Calculations on CsLi7Fe2O6 (cesium lithium iron oxide) [C2/m] with PBE+U yield a maximum site-projected spin moment of 3.650 μB. Calculations on MnFe2Pt3Ni6 intermetallic [Pmm2] (+2.4% equibiaxial strain in (100)) with DFT-PBEsol yield a mean atomic volume of 12.2 Å³ per atom. Calculations on Ga2PAs [P-4m2] with PBE+D4 yield a ΘD (elastic) of 377.0 K. With DFT-PBE, we obtain for Cd2SrCO [P3m1] a density of states within about 0.2 eV of the Fermi energy of 0.188 states/eV per atom.